Task: estimate the DD-PBE0 on HSE06 geometries result for a fluorine–oxygen defect pair (F_i–O_i) in diamond cubic silicon in Fd-3m, no. 227 (charge 0, spin 1/2, about Cs symmetry, nucleus: Si with 3 Si at 2.31 to 2.33 Å and 1 F at 2.40 Å, with the most spin) (remark: this charge is never the stable one).
Answer: net unpaired spin inside the atomic Voronoi polyhedron 0.334 electrons

Q: What does DFT-HSE06 give for B on C's site next to B on Si's site in 4H-SiC in P63mc (4H polytype, charge -1, spin 1/2, on the hexagonal site of Si and the quasi-cubic site of C, about Cs symmetry, nucleus: Si with 4 C at 1.88 to 1.90 Å, 4.65 Å from the atom with the most spin, mean of 2 alike)?
A: The net unpaired spin inside the atomic Voronoi polyhedron is 0.019 electrons, the integrated s spin density inside the atomic PAW sphere is 0.003 electrons, the integrated p spin density inside the atomic PAW sphere is 0.009 electrons and the integrated d spin density inside the atomic PAW sphere is 0.004 electrons.

Task: estimate the r²SCAN on HSE06 geometries result for a vacancy of Hf next to a vacancy of O in monoclinic HfO2 in P21/c (charge -1, spin 1/2, on the O site with 3 Hf at a mean 2.08 Å, about C1 symmetry, nucleus: O with 3 Hf at 2.04 to 2.11 Å, 2.55 Å from the atom with the most spin) (remark: this charge is never the stable one).
Answer: net unpaired spin inside the atomic Voronoi polyhedron 0.021 electrons